## the reactant complex of the gas-phase ligand exchange Pt(acac)2 + BH3 → PtH(acac) + BH2OC(CH3)(CHC(CH3)(O)), singlet; acac: acetylacetonate
ωB97X-D3(BJ) results
Pt-O distance (bond that the reaction breaks): 2.01 Å
Pt-O Mayer bond order (bond that the reaction breaks): 1.10
B-H distance (bond that the reaction breaks): 1.21 Å
B-H Mayer bond order (bond that the reaction breaks): 0.97
Pt-H distance (bond that the reaction forms): 3.09 Å
Pt-H Mayer bond order (bond that the reaction forms): 0.00